Computed values

crystal; symmetry; system; functional; E_f [eV per atom]
CuCsF4; I4/mcm; nonmagnetic calculation; r2SCAN meta-GGA; -2.14
Fe2GeO5; P-1; -; r2SCAN meta-GGA; -1.68
InIrGd; P-62m; -; r2SCAN meta-GGA; -0.77
AlLuCaO4; C2/m; -; r2SCAN meta-GGA; -3.47
Li4NBr; R-3m; -; r²SCAN+rVV10; -0.90
strontium manganate(VI); I4_1/amd; -; r2SCAN meta-GGA; -2.16
PbInHgLi; P2/m; -; r2SCAN meta-GGA; -0.12
Ni13Eu3B2; P6/mmm; -; r2SCAN meta-GGA; -0.23